Simulation summary

Calculations on the reaction CH3NH2* → CH3* + NH2* on Ru(0001) with harmonic transition-state theory on optB88-vdW//rev-vdW-DF2 (remark: the same calculation in rev-vdW-DF2 missed its lab check on barriers) yield a log10 of the forward rate constant in s⁻¹ at 200 °C of -6.8, a log10 of the forward rate constant in s⁻¹ at 300 °C of -3.2, a log10 of the forward rate constant in s⁻¹ at 400 °C of -0.7, a 300 °C reverse rate constant per site at unit coverages, log10(k/s⁻¹) of -6.8 and a common logarithm of the reaction probability per molecule striking the surface from the gas at 300 °C of -8.4.